crystal & system & theory & remark & result \\
\hline
amorphous AlN & reaction Al-N + H2 → Al-H + H-N of one molecule with one Al-N bond, lowest found in a search over such bonds & r²SCAN on r²SCAN+rVV10 geometries & the same calculation in r2SCAN+rVV10 missed its lab check on reaction energies; a learned potential made the glass; the search is unsure in glasses with a metal; the attacked bond doesn't fully break & ΔE$_{rxn}$ (vs. free molecule + empty glass, negative = favourable) -0.87 eV \\
the reaction Ta(N(CH3)2)* → Ta(CH3NCH2)* + H* on Si-terminated TaSi2(10-12) & - & rev-vdW-DF2 & this method puts whole depositions too far uphill & energy of reaction with all species adsorbed separately 0.11 eV \\
Ta(NH$_2$)F* → TaF* + NH$_2$* on the N-terminated ε-TaN(10$\bar{1}$1) surface & - & r²SCAN+rVV10//rev-vdW-DF2 & this method puts whole depositions too far uphill & energy of reaction with all species adsorbed separately -0.05 eV \\
Si$_3$N$_4$ (amorphous, surface NH$_2$: 4.3 nm⁻², surface NH: 4.3 nm⁻²) & etch step (*N)3Si(NH2) + H2O(g) → (*N)2Si(NH2)(OH) + *NH (H2O breaking the Si-N back bond), Si site, reactant r(Si-N) = 1.73, 1.73, 1.79, 1.79 Å, rupture of the 1.79 Å bond, A$_{cell}$ = 1.16 nm² & RPBE//r²SCAN+rVV10 & not checked against measurements; its edge-sharing tetrahedra may be unusually reactive; one patch of a glass that a learned potential made; one site of one small amorphous model; the surface is metastable, as it has a lower form & reaction energy ΔE$_r$ (product relative to isolated reactants) -0.97 eV \\
MoOCl* → MoO* + Cl* on Mo(110) & - & RPBE//rev-vdW-DF2 & this method puts whole depositions too far uphill & energy of reaction with all species adsorbed separately 0.25 eV \\
dissociation of adsorbed CH$_2$CH into CH$_2$C* and H* on Si-terminated NbSi$_2$(10$\bar{1}$2) & - & r²SCAN+rVV10//rev-vdW-DF2 & not checked against measurements & energy of reaction with all species adsorbed separately 0.00 eV \\
formation of Al(N(CH$_3$)$_2$)I* and N(CH$_3$)$_2$* from Al(N(CH$_3$)$_2$)2I* on the Al-terminated (110) facet of γ-phase TiAl & - & rev-vdW-DF2 & this method puts whole depositions too far uphill & energy of reaction with all species adsorbed separately 0.04 eV \\
RuCl(CO)$_3$* → RuCl(CO)$_2$* + CO* on Al-terminated RuAl(100) & - & optB88-vdW//rev-vdW-DF2 & this method puts whole depositions too far uphill & energy of reaction with all species adsorbed separately -0.11 eV \\